## pristine (100) facet of Cu, ordered monolayer of the thiol C12H23F3S (R-SH → RS* + ½ H2, R = 12,12,12-trifluorododecyl), 3.16 × 10¹⁴ molecules/cm², 1 per cell
BEEF-vdW on rev-vdW-DF2 geometries results
remark: not checked against measurements
work function of the unfunctionalized surface: 4.73 eV

## monoclinic hafnium zirconate [Pc], Ge(Hf) defect, ordered alloy, ground-state structure in each charge state
DD-r2SCAN results
remark: not checked against measurements
(2-/0) charge transition level above the VBM: 4.41 eV
pressure coefficient of ε(0/-2) − EV: 35 meV/GPa
pressure derivative of the (0/-2) level depth below the conduction-band minimum: -21 meV/GPa

## Al0.25Ga0.75N coherently grown on (0001)-oriented GaN, mean line of the regular Ga atoms inside the GaN in a stack
HSE06 ΔSCF results
remark: one small model of the interface; the alloy is an ordered stand-in
Ga 2p core-electron binding energy shift (ΔCEBE) from gas-phase GaCl3 (vacuum-level reference) to the solid (GaN VBM reference): -11.14 eV

## reaction H2* → 2 H* on Al-terminated θ-CuAl2(001) precovered with 15.7 Al per nm², lateral cell area: 1.46 nm²
harmonic transition-state theory on r2SCAN+rVV10//rev-vdW-DF2 results
remark: the same calculation in rev-vdW-DF2 missed its lab check on clean surfaces' barriers; the surface itself rearranges
log10(k_rev/s⁻¹) at 300 °C, per site at unit coverages: 6.0
log10 of the reactive sticking coefficient at 300 °C: -6.2